Simulation summary

HSEsol run on TlAuI4 [P2_1/c, #14] finished: calculated Eg = 0.7 eV
HSE06 run on ordered CsIn0.5Al0.5BrCl2 [I4/mmm, #139] finished: calculated Eg = 3.0 eV